With GGA-PBEsol, we obtain for hexagonal diamond Sn (P6₃/mmc) a lowest zone-center optical phonon frequency (negative if imaginary) of 24.67 cm⁻¹. With r²SCAN, we obtain for BaAg₂Se₂ (I4/mmm) a lowest zone-center optical phonon frequency (negative if imaginary) of 47.46 cm⁻¹. Calculations on Al4P3As (Cm) (+3.6% biaxial strain in the (001) plane) with GGA-PBE yield a lowest zone-center optical phonon frequency (negative if imaginary) of 98.76 cm⁻¹, a direction-averaged optical dielectric constant of 8.714 and a direction-averaged n(0) of 2.952. With GGA-PBE, we obtain for ordered Sc₀.₂₅Ga₀.₅Al₀.₂₅N (P3m1) a lowest zone-center optical phonon frequency (negative if imaginary) of 93.59 cm⁻¹ and a direction-averaged optical dielectric constant of 5.954. Calculations on ordered Si₁.₅Ge₁.₅N₄ (C2) with PET-MAD-S 1.6 (machine-learned potential) yield a lowest zone-center optical phonon frequency (negative if imaginary) of 183.5 cm⁻¹. Calculations on ZrPtS₄ (P2/m) with PBE+D3(BJ) yield a lowest zone-center optical phonon frequency (negative if imaginary) of -118.9 cm⁻¹. With GGA-PBE, we obtain for ordered Ta₀.₅Nb₀.₅N (P6̄m2) a lowest zone-center optical phonon frequency (negative if imaginary) of 141.2 cm⁻¹. With GGA-PBEsol, we obtain for ordered GaP₀.₅Sb₀.₅ (R3m) a lowest zone-center optical phonon frequency (negative if imaginary) of 54.49 cm⁻¹. Calculations on Sc3AlO6 (R3) with GGA-PBE yield a lowest zone-center optical phonon frequency (negative if imaginary) of 206.6 cm⁻¹. Calculations on CoFe₂Ni (P4mm) with MEAM (force field) yield a lowest zone-center optical phonon frequency (negative if imaginary) of 136.6 cm⁻¹. Calculations on Hf₃N₄ (I4̄3d) with GGA-PBEsol yield a lowest zone-center optical phonon frequency (negative if imaginary) of 57.38 cm⁻¹, a direction-averaged optical dielectric constant of 6.532, a direction-averaged n(0) of 2.556 and a double refraction (ne − no) of 0.000. With GGA-PBEsol, we obtain for Li₈HfO₆ (R3̄) a lowest zone-center optical phonon frequency (negative if imaginary) of 197.9 cm⁻¹, a direction-averaged optical dielectric constant of 3.373, a direction-averaged n(0) of 1.837 and a double refraction (ne − no) of 0.025. With SevenNet-l3i5+D3(BJ) (machine-learned potential), we obtain for Sb2Te3 (Pnma) a lowest zone-center optical phonon frequency (negative if imaginary) of 15.52 cm⁻¹. With PET-OMAD-S (machine-learned potential), we obtain for LaScPb (I4/mmm) a lowest zone-center optical phonon frequency (negative if imaginary) of 46.56 cm⁻¹. With GFN1-xTB (tight binding), we obtain for NbWS₄ (P6̄m2) a lowest zone-center optical phonon frequency (negative if imaginary) of 14.79 cm⁻¹. Calculations on a freestanding sheet of MoS₂ (-1.6% uniaxial strain in its plane, at right angles to a shortest lattice vector) with non-SCC DFTB+LJ (tight binding) yield a lowest zone-center optical phonon frequency (negative if imaginary) of 477.6 cm⁻¹. With PET-OMAD-S (machine-learned potential), we obtain for InAg3Se2 (Pmmm) a lowest zone-center optical phonon frequency (negative if imaginary) of -70.49 cm⁻¹. Calculations on Mg2SiO4 (Fd-3m) (+5.4% shear strain between [001] and [110]) with PBE+D3(BJ) yield a lowest zone-center optical phonon frequency (negative if imaginary) of 206.1 cm⁻¹. With PET-OMat-S (machine-learned potential), we obtain for GeSi₂ (P3m1) (-1% uniaxial strain along [0001]) a lowest zone-center optical phonon frequency (negative if imaginary) of 74.01 cm⁻¹. Calculations on a sheet of ZrTiSe4 (+1.6% biaxial strain in its plane) with r²SCAN yield a lowest zone-center optical phonon frequency (negative if imaginary) of -60.33 cm⁻¹. Calculations on ordered Ge₀.₃₇₅Si₀.₆₂₅ (Amm2) (-2.4% uniaxial strain along [010]) with GFN1-xTB (tight binding) yield a lowest zone-center optical phonon frequency (negative if imaginary) of 62.41 cm⁻¹. With PET-OMat-S (machine-learned potential), we obtain for ordered Cd₀.₅Zn₀.₅O (P3m1) (+1% biaxial strain in the (0001) plane) a lowest zone-center optical phonon frequency (negative if imaginary) of 73.46 cm⁻¹. Calculations on ordered GeS₀.₅Se₀.₅ (Pmm2) with PET-OMat-S (machine-learned potential) yield a lowest zone-center optical phonon frequency (negative if imaginary) of -103.2 cm⁻¹. Calculations on Lu₄Ti₃O₁₂ (R3̄) with SevenNet-l3i5 (machine-learned potential) yield a lowest zone-center optical phonon frequency (negative if imaginary) of 56.82 cm⁻¹. With PET-MAD-S 1.6+D3(BJ) (machine-learned potential), we obtain for LiCl (P63mc) a lowest zone-center optical phonon frequency (negative if imaginary) of 67.74 cm⁻¹. Calculations on AgZnSi (P-6m2) with PET-MAD-S 1.6 (machine-learned potential) yield a lowest zone-center optical phonon frequency (negative if imaginary) of -30.30 cm⁻¹. Calculations on Na₂FeVO₄ (C2/m) with SevenNet-0 (machine-learned potential) yield a lowest zone-center optical phonon frequency (negative if imaginary) of 126.2 cm⁻¹. Calculations on ordered Sn₀.₂₅Ge₀.₅Si₀.₂₅O₂ (Immm) with PET-MAD-S 1.6 (machine-learned potential) yield a lowest zone-center optical phonon frequency (negative if imaginary) of 25.16 cm⁻¹. With GGA-PBE, we obtain for 2H-SiC (P63mc) (+1.5% biaxial strain in the (0001) plane) a lowest zone-center optical phonon frequency (negative if imaginary) of 255.8 cm⁻¹. With PET-MAD-S 1.6 (machine-learned potential), we obtain for B₂NP (R3m) (+2% biaxial strain in the (0001) plane, other dimensions held) a lowest zone-center optical phonon frequency (negative if imaginary) of 312.1 cm⁻¹. With PET-OMAD-S (machine-learned potential), we obtain for ScNbSe₃ (R3̄) a lowest zone-center optical phonon frequency (negative if imaginary) of -49.47 cm⁻¹. Calculations on CeO₂ (P4₂/mnm) with GGA-PBEsol yield a lowest zone-center optical phonon frequency (negative if imaginary) of 60.01 cm⁻¹ and a direction-averaged optical dielectric constant of 6.295. In the lab, CeO2 (fluorite, Fm-3m) shows an electronic permittivity of 5.31.